First-principles data

HSEsol predicts that NbS in Fm-3m has a calculated band gap of 0.00 eV.

GGA-PBEsol predicts that Al₇PSb₆ in I-4m2 (+1.5% [100] uniaxial strain) has a calculated band gap of 0.67 eV.